bare Ru(0001) surface, surface Ru atom (bonded to 9 Ru, and to Cl of the adsorbate; level with the adsorbate-free surface's top heavy atom; one of 3 alike) beside reacted AlCl3 (split into AlCl2 (on Ru) and Cl (on Ru)), coverage = 0.99/nm2; r2SCAN on r2SCAN+rVV10 geometries (remark: other products may be lower); Bader charge of Ru (ground state): 0.08 e; Bader charge of Ru (with the core hole, counting its charge): -0.20 e